Computed values

- Rb$_{2}$HfF$_{6}$ (P$\bar{3}$m1): HSE calculated least direct gap 9.55 eV